## NiAs-type RhBi
r2SCAN meta-GGA results
states at the Fermi level per eV per atom of its element (Rh 4d): 0.63
states at the Fermi level per eV per atom of its element (Bi 6s): 0.075
states at the Fermi level per eV per atom of its element (Bi 6p): 0.41

## orthorhombic Y₂Pd₂In [Immm]
r2SCAN meta-GGA results
states at the Fermi level per eV per atom of its element (Y 4d): 0.64
states at the Fermi level per eV per atom of its element (Pd 4d): 0.25
states at the Fermi level per eV per atom of its element (In 5s): 0.030
states at the Fermi level per eV per atom of its element (In 5p): 0.79

## monoclinic Mn₄PdS₈ [C2/m]
r2SCAN meta-GGA results
states at the Fermi level per eV per atom of its element (Mn 3d): 0.31
states at the Fermi level per eV per atom of its element (Pd 4d): 0.50
states at the Fermi level per eV per atom of its element (S 3p): 0.25

## hexagonal LaPt₃AuB [P6/mmm]
r2SCAN meta-GGA results
states at the Fermi level per eV per atom of its element (La 5d): 0.48
states at the Fermi level per eV per atom of its element (La 4f): 0.087
states at the Fermi level per eV per atom of its element (Pt 5d): 0.22
states at the Fermi level per eV per atom of its element (Au 5d): 0.085
states at the Fermi level per eV per atom of its element (B 2p): 0.30

## Fe12CoGe3 [Pm-3m]
r2SCAN meta-GGA results
states at the Fermi level per eV per atom of its element (Fe 3d): 0.73
states at the Fermi level per eV per atom of its element (Co 3d): 0.13
states at the Fermi level per eV per atom of its element (Ge 4s): 0.043
states at the Fermi level per eV per atom of its element (Ge 4p): 0.24

## orthorhombic Ag₄Ga [Fdd2]
r2SCAN meta-GGA results
states at the Fermi level per eV per atom of its element (Ag 4d): 0.043
states at the Fermi level per eV per atom of its element (Ga 4s): 0.083
states at the Fermi level per eV per atom of its element (Ga 4p): 0.50

## Ti6Co5Ir [Immm]
r2SCAN meta-GGA results
states at the Fermi level per eV per atom of its element (Ti 3d): 0.84
states at the Fermi level per eV per atom of its element (Co 3d): 0.21
states at the Fermi level per eV per atom of its element (Ir 5d): 0.12

## hexagonal SrPd₆Sb₄ [P6̄m2]
r2SCAN meta-GGA results
states at the Fermi level per eV per atom of its element (Sr 4d): 0.30
states at the Fermi level per eV per atom of its element (Pd 4d): 0.27
states at the Fermi level per eV per atom of its element (Sb 5s): 0.060
states at the Fermi level per eV per atom of its element (Sb 5p): 0.45

## cubic Au₂TiIn [Fm3̄m]
r2SCAN meta-GGA results
states at the Fermi level per eV per atom of its element (Au 5d): 0.069
states at the Fermi level per eV per atom of its element (Ti 3d): 1.00
states at the Fermi level per eV per atom of its element (In 5s): 0.012
states at the Fermi level per eV per atom of its element (In 5p): 0.19

## tetragonal Y₄AuAl₃ [P4/mmm]
r2SCAN meta-GGA results
states at the Fermi level per eV per atom of its element (Y 4d): 0.67
states at the Fermi level per eV per atom of its element (Au 5d): 0.17
states at the Fermi level per eV per atom of its element (Al 3p): 0.26

## cubic HoPtBi [F4̄3m]
r2SCAN meta-GGA results
states at the Fermi level per eV per atom of its element (Ho 5d): 0.030
states at the Fermi level per eV per atom of its element (Pt 5d): 0.001
states at the Fermi level per eV per atom of its element (Bi 6s): 0.002
states at the Fermi level per eV per atom of its element (Bi 6p): 0.008

## rhombohedral AuSb₃ [R3̄m]
r²SCAN+rVV10 results
states at the Fermi level per eV per atom of its element (Au 5d): 0.11
states at the Fermi level per eV per atom of its element (Sb 5s): 0.050
states at the Fermi level per eV per atom of its element (Sb 5p): 0.47

## Pd3CuAl2 [P4/mmm]
r2SCAN meta-GGA results
states at the Fermi level per eV per atom of its element (Pd 4d): 0.25
states at the Fermi level per eV per atom of its element (Cu 3d): 0.10
states at the Fermi level per eV per atom of its element (Al 3p): 0.34

## orthorhombic YSc₃ [Pmmn]
r2SCAN meta-GGA results
states at the Fermi level per eV per atom of its element (Y 4d): 0.70
states at the Fermi level per eV per atom of its element (Sc 3d): 0.80

## orthorhombic TaNiPd₂ [Pmmn]
r2SCAN meta-GGA results
states at the Fermi level per eV per atom of its element (Ta 5d): 0.69
states at the Fermi level per eV per atom of its element (Ni 3d): 0.53
states at the Fermi level per eV per atom of its element (Pd 4d): 0.19

## tetragonal Sc₂Cu₂Al [P4/mbm]
r2SCAN meta-GGA results
states at the Fermi level per eV per atom of its element (Sc 3d): 1.07
states at the Fermi level per eV per atom of its element (Cu 3d): 0.095
states at the Fermi level per eV per atom of its element (Al 3p): 0.44